DFT results

When CsRbTeSe4 (Cm) is calculated with MS2 (remark: doubtful: it includes the strain energy of another functional's geometry), the mixing energy relative to Rb2TeSe4 and Cs2TeSe4 in the C2/m structure is 5.376 meV/atom.